{"compound": "LiMn₂GeO₆", "space_group": "P-1, No. 2", "method": "r2SCAN+U", "enthalpy of formation [eV/atom]": -2.0}